{"compound": "Hg2SeTe", "space_group": "R3m, rhombohedral", "method": "PET-OMAD-S+D3(BJ) (machine-learned potential)", "remark": "without LO-TO splitting", "highest zone-center phonon [cm-1]": 170}
{"compound": "PbSi2N4", "space_group": "I-42d, tetragonal", "method": "DFT-LDA", "electron effective mass [m_e]": 0.29}